First-principles data

| compound | symmetry | case | functional | remark | result |
|---|---|---|---|---|---|
| alpha-CF4 | C2/c | - | r2SCAN+D4 | - | calculated band gap 10.33 eV |
| Zr6PdSe2 | P-62m, #189 | external pressure of 5 GPa | DFT-PBEsol | - | density of states within about 0.2 eV of the Fermi level 0.561 states/eV per atom |
| BaHg2P2 | P-3m1, #164 | with the lattice vectors of RaHg2P2 | r2SCAN+rVV10 | - | density of states within about 0.2 eV of the Fermi level 0.052 states/eV per atom |
| CoNi4Si10 | C2/m, #12 | [001] axis strained uniaxially by -1% | DFT-r2SCAN | - | longest distance from Ni to its first shell of neighbours 2.340 Å; mean transverse strain 0.205 % |
| C2H10N2O5 | P21212 | at 4 GPa | r2SCAN+D3(BJ) | without LO-TO splitting | highest zone-center phonon frequency 3320 cm⁻¹ |
| ZrNbMn2 | P4/mmm, #123 | - | DFT (LDA) | doubtful | mean Fermi velocity 3.391 10⁵ m/s |
| cesium trifluorostannate | R3c, #161 | with the lattice vectors of CsPbF3 | DFT-r2SCAN | - | hole mass (harmonic mean over directions) 1.066 m_e |
| C22H24S2 | P-1, #2 | external pressure of 1.5 GPa | r2SCAN+rVV10 | doubtful | hole mass (harmonic mean over directions) 2.059 m_e |